Computed values

At the SevenNet-0 (machine-learned potential) level, the I_Te defect (site 2 of 2) in mitrofanovite Pt₃Te₄ (sublattice concentration 1/16) (remark: doubtful: it includes the strain energy of another functional's geometry) shows a ΔE_sub of 0.35 eV.
At the LDA level, the Pb_Sn defect (site 1 of 2) in ZnSn₂Mg₃O₆ (Pm, No. 6) (sublattice concentration 1/4) (remark: doubtful: it includes the strain energy of another functional's geometry) shows a ΔE_sub of 0.13 eV.
At the SCAN+rVV10 level, the Ni_Pd defect in Pd₂Pt₅Mg (C2/m, No. 12) (sublattice concentration 1/8) (remark: doubtful: it includes the strain energy of another functional's geometry) shows a ΔE_sub of 0.24 eV.
At the PBEsol level, the In_Ge defect (next to 1 Ga and 2 Ge) in Ga₂Ca₃Ge₄ (C2/m, No. 12) (sublattice concentration 1/12) shows a ΔE_sub of 0.40 eV.
According to HSE06, the Cr_Ti defect (11-fold site) in titanium (P6/mmm, No. 191) (sublattice concentration 1/36) has a ΔE_sub of 1.96 eV.
At the r2SCAN level, the Mo_Fe defect in AlCo₂FeC (P2/m, No. 10) (sublattice concentration 1/6) shows a ΔE_sub of 0.28 eV.
At the MACE-MPA-0+D3(BJ) (machine-learned potential) level, the S_O defect (next to 1 Ge, 1 Hf and 1 Sn) in SnHfGe₂O₈ (C2/m, No. 12) (sublattice concentration 1/24) shows a ΔE_sub of 4.45 eV.
According to HSE06+D3(BJ), the H_O defect in AgNCO (P2₁/m, No. 11) (sublattice concentration 1/8) (remark: doubtful: it includes the strain energy of another functional's geometry) has a ΔE_sub of 1.70 eV.
According to HSE06, Sb substituting for Ag in Zr2AgSe4 (I41/amd) (1 in 4) has a ΔE_sub of 2.80 eV.
According to LDA, the Pd_Au defect in auricupride (Cu₃Au) (sublattice concentration 1/8) (remark: doubtful: it includes the strain energy of another functional's geometry) has a ΔE_sub of -0.39 eV.
According to vdW-DF-cx, the Zn_Pd defect in B20 AlPd (sublattice concentration 1/16) (remark: doubtful: it includes the strain energy of another functional's geometry) has a ΔE_sub of 1.26 eV.
According to MACE-MPA-0 (machine-learned potential), the Ti_Sc defect in Sc₆TeO₁₂ (R3̄, No. 148) (sublattice concentration 1/12) has a ΔE_sub of 0.69 eV.